[Stillinger-Weber (force field)] ordered HgSe0.4Te0.6 (I-4m2, no. 119) (remark: without LO-TO splitting): top zone-centre optical mode = 204 1/cm
[DFT (PBEsol)] TiTa2W8 (C2/m, no. 12) (remark: without LO-TO splitting): top zone-centre optical mode = 298 1/cm